| compound | space group | system | functional | remark | hole mass (harmonic mean over directions) [m_e] |
|---|---|---|---|---|---|
| ZrGeSi2O8 | P3m1, no. 156 | - | DFT-PBEsol | - | 1.832 |
| Sn3MgO4 | P4mm, no. 99 | - | DFT (LDA) | - | 0.985 |
| K2Sn2Se5 | C2/c | at 4.5 GPa | mBJ+SOC | doubtful: the k-points may have missed a band edge, or a crossing of bands | 0.980 |
| cubic lead titanium oxide | - | - | BLYP | - | 0.444 |
| cubic perovskite calcium titanium trioxide | - | at 3 GPa | LAK | doubtful | 1.166 |
| SrC2N2Se2 | C2/c, no. 15 | -3.6% uniaxial strain along [001] | DFT-PBEsol | doubtful | 2.006 |
| orthorhombic CsSnBr3 | Pnma | - | DFT (LDA) | - | 1.002 |
| Zn2Cd3Sn3O8 | C2 | - | DFT-r2SCAN | - | 0.878 |
| AgLiTaNbO6 | R3, no. 146 | +1% uniaxial strain along [0001] | DFT-PBE | doubtful | 1.818 |
| WMoSeSTe2 | P3m1, no. 156 | +1.6% uniaxial strain along [11-20] | GLLB-SC | - | 1.041 |
| Ba2ZrSnO6 | C2/m, no. 12 | on the lattice of Pb2ZrSnO6 | DFT-r2SCAN | doubtful | 1.191 |
| spinel zinc indate | Fd-3m, no. 227 | +2% uniaxial strain along [110] | DFT-PBEsol | doubtful | 1.545 |